wurtzite AlN (P63mc), complex of a nitrogen-site vacancy and a boron substitutional on aluminum (V_{N}–B_{Al}), charge -1, atom: N with 1 B at 1.55 Å and 3 Al at 1.90 to 1.94 Å, 1.5 Å from the defect
functional: r2SCAN
ground-state partial charge on nitrogen from Bader analysis: -2.37 e
defect-induced change in the Bader charge on nitrogen: 0.03 e

hydroxylated α-cristobalite SiO2(101) (single silanols, 4.9 OH/nm²), N atom (in a molecule with no bond to the surface; bonded to 2 C and Si; accepting an H bond from O) of intact adsorbed SiH3(NiPr2), adsorbed at a surface density of 0.61 × 10¹⁴ per cm²
functional: r²SCAN on r²SCAN+rVV10 geometries
initial-state Bader charge of N (no core hole): -1.50 e
Bader charge of N with the core hole (hole charge included): -1.32 e
Bader electrons gained by the adsorbate upon core-hole creation (overestimates the charge transfer): 0.09

clean Cu(111) surface, N atom (in C4H13AlN; bonded to 3 C and Al) of reacted AlH3(NEtMe2) (split into C4H13AlN (on Cu) and H (on Cu)), adsorbed at a surface density of 1.14 × 10¹⁴ per cm²
functional: r²SCAN on r²SCAN+rVV10 geometries
remark: other products may be lower; the hole is probably overscreened in this small cell
Bader charge of N with the core hole (hole charge included): -1.20 e
Bader electrons gained by the adsorbate upon core-hole creation (overestimates the charge transfer): 0.59

Ru(0001), with a quarter layer of O in hcp hollows (2×2), N atom (bonded to 3 H, and to Ru of the surface) of intact adsorbed NH3, coverage 0.99 per nm²
functional: r²SCAN on r²SCAN+rVV10 geometries
initial-state Bader charge of N (no core hole): -1.19 e
Bader charge of N with the core hole (hole charge included): -1.32 e
Bader electrons gained by the adsorbate upon core-hole creation (overestimates the charge transfer): 0.36